According to r2SCAN+rVV10, monoclinic Ca2CrNbO6 (P2_1/c) (remark: not the ground state) has a largest spin moment on one atom of 2.507 μB.

According to DFT-PBEsol, Ru substituting for Ge in perovskite ZnGeO3 (Pnma) (1 in 8) (remark: doubtful: two programs disagree under PBEsol) has a largest spin moment on one atom of 1.144 μB.

According to DFT-HSE06, a (100) slab of monoclinic CaVAs2O8 (C2/m) (4.0 Å film) has a largest spin moment on one atom of 0.124 μB.

According to DFT-HSE06, trigonal Na3Li3Zn2NiO6 (P31m) has a largest spin moment on one atom of 1.649 μB.